DFT results

SiC (polytype 3C, space group F-43m, dopant Mn, Si-site dopant occupancy 3.12%, concentration 1.5×10²¹ cm⁻³), periodic dopants in the neutral charge state, lattice vectors of the r2SCAN-relaxed undoped host, spin-orbit effects omitted
functional: HSE06 on r2SCAN geometries
remark: not checked against measurements; a negative gap means that bands overlap
calculated gap between occupied and unoccupied bands of the doped supercell at the sampled k-points: -0.132 eV

2H-WS2 (P63/mmc) containing 2.3×10²¹ cm⁻³ substitutional F_S defects (6.25% of S sites), layered bulk, q = 0 dopants in a periodic supercell, cell fixed at the host r2SCAN+rVV10 lattice, dopant site m, spin-orbit coupling not included
functional: r2SCAN on r2SCAN+rVV10 geometries
remark: not checked against measurements; another form is close in energy, and other methods may prefer it; other states lie between the host-like edges
calculated gap between occupied and unoccupied bands of the doped supercell at the sampled k-points: 0.528 eV

O-doped 4H-SiC (P6₃mc, 1.56% of Si sites substituted, 7.6×10²⁰ cm⁻³), supercell with periodic neutral dopants, hexagonal site, 4 nearest-neighbour C, lattice vectors of the undoped host (r2SCAN), site symmetry m, scalar-relativistic (no SOC)
functional: TASK on r2SCAN geometries
remark: not checked against measurements; another form is close in energy, and other methods may prefer it; other states lie between the host-like edges
calculated gap between occupied and unoccupied bands of the doped supercell at the sampled k-points: 1.017 eV

ZnTe (F-43m) with In on 6.25% of the Zn sites (1.1×10²¹ cm⁻³), periodic array of neutral dopants, at the undoped r2SCAN+rVV10 lattice, no spin-orbit coupling
functional: r2SCAN meta-GGA
remark: not checked against measurements; a negative gap means that bands overlap; its carriers are neither clearly free nor bound
calculated gap between occupied and unoccupied bands of the doped supercell at the sampled k-points: -0.159 eV

P-doped GaSb (F-43m, 5.5×10²⁰ cm⁻³, 3.12% of Sb sites substituted), regular array of uncharged dopant atoms, r2SCAN+rVV10-optimized cell of the undoped host, spin-orbit effects omitted
functional: LAK on r2SCAN geometries
remark: not checked against measurements; other states lie between the host-like edges
calculated gap between occupied and unoccupied bands of the doped supercell at the sampled k-points: 0.621 eV